Simulation summary

1. tetragonal W2N in I41/amd, no. 141, isolated 1.13 nm thick (101) slab, 18 atomic layers, both faces W-terminated and cut 0.94 Å above the next N/W layer, 300 K, current along [1-1-1]: PBEsol on rescaled r2SCAN geometries (remark: not checked against measurements; functionals differ widely on its moments) Sharvin conductance per unit width 6.42 G₀/nm, ballistic conductance per unit cross-sectional area 0.442 ×10¹⁵ S/m², per-area ballistic conductance ratio (G/A)/(G/A)_bulk 0.525, conductivity ratio σ/σ_bulk assuming equal, constant relaxation times 0.240